First-principles data

wurtzite GaN [P63mc], Ge on Ga's site next to a vacancy of Ga, charge -1, spin 1/2, about Cs symmetry, nucleus: N with 3 Ga at 1.85 to 1.86 Å, 3.49 Å from the atom with the most spin, mean of 2 alike by hybrid DFT (HSE06) -> ¹⁴N isotropic hyperfine coupling constant 2.88 MHz, dipolar hyperfine coupling T of ¹⁴N (A∥ = A_iso + 2T) 1.38 MHz, quadrupolar coupling constant CQ for nitrogen-14 -2.27 MHz, ηQ 0.11, atomic spin population (Voronoi partitioning) 0.025 electrons, spin-up minus spin-down s occupation in the atom's PAW sphere 0.001 electrons
gas-phase ion-pair formation e⁻ + GeEt2 → GeEt⁺ + C2H5⁻ + e⁻ by ωB97M-V//ωB97X-D3(BJ) (remark: not checked against measurements) -> thermodynamic energy threshold E_thr at 0 K 9.53 eV
amorphous indium-gallium oxide (3:1 In:Ga), In atom (with a share of the trapped electrons; neighbours O at 2.11, 2.20, 2.24 and 2.31 Å; nearest metal In at 2.71 Å; 4.65 Å from the defect) at an O vacancy holding one H (charge -1; as H on metal; the missing O was bonded to 2 In and 2 Ga; nearest metals Ga at 2.0 Å, In at 2.2 Å, In at 2.4 Å, Ga at 2.5 Å and Ga at 3.3 Å) by LAK on r2SCAN geometries (remark: such values missed their lab check, which had only other elements; a learned potential made the glass; it may ionize in a larger cell; metals trap two of the electrons, and in HSE06 such forms are almost never as stable as charge +1; includes a lasting rearrangement of the glass) -> ¹¹⁵In NQCC (C_Q) -328 MHz, asymmetry parameter η of the electric field gradient tensor 0.23
Si0.5Ge0.5(100)-(2×1), with one H on each dimer atom, band of the antisymmetric C-H stretch of CH3 bonded to N (the higher in wavenumber of 2 such; 3 modes per cell) at the reacting site after the step Si-H* + Hf(NMe2)4 → Si-Hf(NMe2)3* + HNMe2, 1.2 nm² cell by r2SCAN+rVV10 (remark: one random arrangement of the alloy; the product may have lower forms) -> lowest harmonic frequency in the band 3080 cm^-1, harmonic vibrational frequency of the band's highest mode 3085 cm^-1
gaseous RhI3⁺, rearranged, cation of: rhodium triiodide by ωB97M-V//ωB97X-D3(BJ) (remark: a ground state's spin is unsure) -> spin multiplicity of the ground state 2
adlayer of acac on Al-terminated θ-CuAl2(001), 1.46 nm² cell, acac: acetylacetonate by RPBE//rev-vdW-DF2 (remark: not checked against measurements; the surface itself rearranges; lies above a mixture of thinner and denser layers in rev-vdW-DF2) -> Ē_f per adsorbate (θ = 2.1 nm⁻², zero of energy: CH₄(g), H₂O(g), H₂(g)) 4.82 eV
wurtzite zinc oxide, Mg–vacancy complex (Mg_Zn–V_Zn), charge -1, spin 1/2, about Cs symmetry, nucleus: Zn with 4 O at 1.96 to 1.98 Å, 3.55 Å from the atom with the most spin by hybrid DFT (HSE06) (remark: the isotropic part lacks core polarization) -> ⁶⁷Zn isotropic hyperfine interaction A_iso -1.75 MHz, b(⁶⁷Zn) (hyperfine convention A∥ = a + 2b) -0.10 MHz
O₂ on CH₂CHCH₂-precovered Ir(111) (1.9 CH₂CHCH₂/nm²), 1.03 nm² of surface per periodic cell by rev-vdW-DF2 (remark: this method missed its lab check on clean surfaces) -> energy of adsorption (negative = exothermic) -1.75 eV, adsorption energy difference from the bare surface (positive if weaker) -0.16 eV